Computed values

We ran HISS on tetragonal Mn4FePtNi4 in P4mm and found that its net moment is 2.34 μB/atom.

When C22H14N2 in P21/c is calculated with non-SCC DFTB+LJ (tight binding), the computed band gap is 2.50 eV.